Formula & Space group & Method & Remark & Enthalpy of formation [eV atom⁻¹] \\
\hline
CsTlCu2Br4 & I222 & GGA-PBEsol & - & -0.85 \\
Mn$_2$Pd$_4$InPb & R$\bar{3}$m & HSE & doubtful: it includes the strain energy of another functional's geometry & -0.64 \\
Ba$_2$CaTaO$_6$ & C2/m & MS1 & - & -2.91 \\
WPdNi$_2$Ge$_2$ & P4mm & r2SCAN+rVV10 & - & -0.11 \\
Ag$_2$LaSbTe$_3$S & Pm & PET-OMat-S+D3(BJ) (machine-learned potential) & - & -0.60 \\
Sc$_2$PtCu$_2$ & I4/mmm & vdW-DF-cx & doubtful: it includes the strain energy of another functional's geometry & -0.66 \\
WPt$_6$Sn & P4/mmm & r²SCAN & - & -0.25 \\
D0a TaNi$_3$ & - & r²SCAN & - & -0.33 \\